Computed values

Ba3Mg4Ag4 (Immm) by r2SCAN -> reflectance (450 nm) 62 %, reflectance (550 nm) 63 %, reflectance (633 nm) 66 %, reflectance (650 nm) 67 %
La₂AgZn₃In₄ (No. 115) by r2SCAN -> volume 23.2 Å³ per atom
CuAlAt₄ (No. 82) by r2SCAN+rVV10 -> distance to the next valence band 0.00 eV
YMg2As2 (P-3m1) by r2SCAN -> interband ε2 (3 eV) 11, interband ε2 (5 eV) 12
BaPd₂Sb₂ (No. 11) by HSE06 -> calculated band gap 0.00 eV
LiMn₂P₃O₁₀ (No. 11) by r2SCAN+U -> field gradient Vzz (Li) 0.29 ×10²¹ V/m², field gradient's asymmetry (Li) 0.58, quadrupole coupling size (Li) 0.277 MHz, highest NQR line (Li) 0.146 MHz, field gradient Vzz (Mn) 2.30 ×10²¹ V/m², field gradient's asymmetry (Mn) 0.64
Ag₃O₂(CO₃)₂ (No. 14) by r2SCAN -> electron mass (along b) 2.2 m_e, electron mass (at 9° from the normal to the bc plane) 14 m_e, electron mass (at 9° from c) 30 m_e
BaSn2F11 (Cmmm) by r2SCAN -> mean Bader charge (Ba) 1.81 e, mean Bader charge (Sn) 2.86 e, mean Bader charge (F) -0.68 e
Ca₂EuTaO₆ (No. 7), 151Eu Mössbauer spectroscopy by r2SCAN -> isomer shift against EuF3 (Eu) 1.3 mm/s
SrNiPdBi₂ (No. 11) by r2SCAN -> quadrupole coupling size (Ni) 2.85 MHz, highest NQR line (Ni) 1.43 MHz, field gradient Vzz (Pd) 1.52 ×10²¹ V/m², field gradient's asymmetry (Pd) 0.87, quadrupole coupling size (Pd) 24.2 MHz, highest NQR line (Pd) 6.55 MHz
Y3HfIr4 (P4/mmm) by r2SCAN -> wavelength (dip in reflectance) 420 nm, reflectance (dip in reflectance) 34 %
YbMgNiH4 (P213) by r2SCAN -> shear modulus 34.1 GPa, Young's modulus 84.5 GPa, Poisson ratio 0.24, density 5.99 g/cm³, hydrostatic bulk modulus 54.2 GPa, universal anisotropy index 0.19